Simulation summary

Q: What does DFT (r2SCAN) give for ScIrGa2 (space group Cmcm)?
A: The density is 9.35 g/cm³, the cohesive energy is 5.00 eV/atom and the states at Fermi level is 0.55 per eV per atom.

Q: What does DFT (r2SCAN) give for barium lanthanum vanadium oxide (Ba2LaVO6) (space group Cmc21)?
A: The density is 5.06 g/cm³, the energy above competing phases is 39 meV/atom and the cohesive energy is 6.18 eV/atom.

Task: estimate the r2SCAN+U result for K2TiIrO6 (space group Fm-3m).
Answer: density 5.83 g/cm³ and states at Fermi level 0.115 per eV per atom

Task: estimate the r2SCAN+U result for cobalt aluminum chromium oxide (CoAl2CrO6) (space group R3).
Answer: density 4.89 g/cm³ and energy above competing phases 53 meV/atom

Q: What does r2SCAN+U give for gadolinium bismuth iron oxide (GdBiFe2O6) (space group Pmc21)?
A: The density is 8.08 g/cm³ and the energy above competing phases is 16 meV/atom.

Task: estimate the DFT (r2SCAN) result for sodium silver antimonide (Na2AgSb) (space group F-43m).
Answer: density 5.17 g/cm³, energy above competing phases 66 meV/atom and cohesive energy 2.28 eV/atom

Task: estimate the r2SCAN+U result for Li4Fe3O8 (space group P4332).
Answer: density 3.86 g/cm³ and energy above competing phases 60 meV/atom

Q: What does DFT (r2SCAN) give for beta-TeO2 (space group Pbca)?
A: The density is 5.55 g/cm³, the energy above competing phases is -63 meV/atom and the cohesive energy is 3.71 eV/atom.
Measurements on it find a density of 5.9 g/cm³ (orthorhombic, 298 K). Measurements on TeO2 (P41212) find a cohesive energy of 3.57 eV per atom (heats of formation).

Task: estimate the DFT (r2SCAN) result for sodium bismuth copper fluoride (NaBiCu2F8) (space group I422).
Answer: density 5.53 g/cm³, energy above competing phases -11 meV/atom and cohesive energy 3.82 eV/atom

Q: What does DFT (r2SCAN) give for SrBC2I (space group P21)?
A: The density is 4.20 g/cm³, the energy above competing phases is 0 meV/atom and the cohesive energy is 5.69 eV/atom.

Q: What does DFT (r2SCAN) give for potassium calcium zirconium fluoride (KCaZr2F11) (space group Immm)?
A: The density is 3.41 g/cm³ and the cohesive energy is 5.57 eV/atom.

Task: estimate the DFT (r2SCAN) result for Rb2SF6 (space group P-3m1).
Answer: density 3.67 g/cm³ and cohesive energy 3.31 eV/atom

Task: estimate the DFT-PBE result for europium magnesium tungsten oxide (Eu2MgWO6) (space group P21/c).
Answer: density 8.07 g/cm³, energy above competing phases -37 meV/atom and cohesive energy 6.00 eV/atom

Task: estimate the r2SCAN+U result for CsCrF3 (space group I4/mcm).
Answer: density 4.76 g/cm³ and energy above competing phases 41 meV/atom

Q: What does DFT (r2SCAN) give for bismuth ruthenium technetium oxide (BiRuTcO6) (space group P-31c)?
A: The density is 7.23 g/cm³, the energy above competing phases is 46 meV/atom and the cohesive energy is 4.90 eV/atom.

Task: estimate the DFT (r2SCAN) result for lithium platinum hydride (Li2PtH6) (space group Fm-3m).
Answer: density 4.77 g/cm³, energy above competing phases -44 meV/atom and cohesive energy 2.96 eV/atom

Q: What does DFT (r2SCAN) give for Cs2PdI4Cl2 (space group I4/mmm)?
A: The density is 4.47 g/cm³, the energy above competing phases is 30 meV/atom and the cohesive energy is 2.55 eV/atom.

Q: What does DFT (r2SCAN) give for MgIr5B4 (space group Immm)?
A: The density is 14.13 g/cm³, the cohesive energy is 6.52 eV/atom and the states at Fermi level is 0.17 per eV per atom.

Q: What does r2SCAN+U give for potassium cobalt oxide (K2Co5O9) (space group C2/m)?
A: The density is 4.44 g/cm³.

Q: What does DFT (r2SCAN) give for Zr2MnH6 (space group I4/mmm)?
A: The density is 5.26 g/cm³, the cohesive energy is 3.62 eV/atom and the states at Fermi level is 0.163 per eV per atom.

Task: estimate the r2SCAN+rVV10 result for sodium manganese oxide (Na2Mn3O4) (space group C2/m).
Answer: density 3.89 g/cm³, energy above competing phases 136 meV/atom and cohesive energy 4.42 eV/atom

Task: estimate the DFT (r2SCAN) result for MnCuSn intermetallic (space group P4/nmm).
Answer: density 7.50 g/cm³, cohesive energy 3.49 eV/atom and states at Fermi level 0.295 per eV per atom

Q: What does rev-vdW-DF2 give for Bi3Al2Te3I2Br7 (space group Cm)?
A: The density is 5.00 g/cm³.

Q: What does DFT (r2SCAN) give for strontium aluminum thorium oxide (SrAl2ThO6) (space group I4/mmm)?
A: The density is 7.23 g/cm³ and the cohesive energy is 6.75 eV/atom.

Task: estimate the DFT-PBE result for CaCO3 (space group Pnma).
Answer: density 2.58 g/cm³, energy above competing phases 13 meV/atom and cohesive energy 6.09 eV/atom
When it is measured, the density is 2.93 g/cm³ (aragonite, mineral specific gravity). When CaCO3 (R-3c) is measured, the cohesive energy is 2850 kJ/mol (standard enthalpy of atomisation).

Q: What does DFT-PBE give for TaIr2Zn (space group Fm-3m)?
A: The density is 17.08 g/cm³, the energy above competing phases is 89 meV/atom, the cohesive energy is 6.40 eV/atom and the states at Fermi level is 1.14 per eV per atom.

Task: estimate the DFT (r2SCAN) result for AuGa2O4H (space group R-3m).
Answer: density 8.13 g/cm³, energy above competing phases 21 meV/atom and cohesive energy 4.36 eV/atom

Task: estimate the r2SCAN+rVV10 result for lithium magnesium arsenide (LiMgAs) (space group F-43m).
Answer: density 3.03 g/cm³, energy above competing phases -90 meV/atom and cohesive energy 3.05 eV/atom

Q: What does r2SCAN+U+rVV10 give for Rb3Mn2Br7 (space group I4/mmm)?
A: The density is 3.97 g/cm³ and the energy above competing phases is 11 meV/atom.

Q: What does DFT (r2SCAN) give for Si2BON3 (space group Pmn21)?
A: The density is 2.38 g/cm³, the energy above competing phases is 79 meV/atom and the cohesive energy is 6.30 eV/atom.

Task: estimate the DFT-PBE result for Ba3SiO4Te (space group P1).
Answer: density 4.67 g/cm³ and cohesive energy 5.41 eV/atom

Task: estimate the r2SCAN+rVV10 result for rubidium tin bromide (RbSnBr3) (space group Pnma).
Answer: density 4.12 g/cm³, energy above competing phases 23 meV/atom and cohesive energy 3.06 eV/atom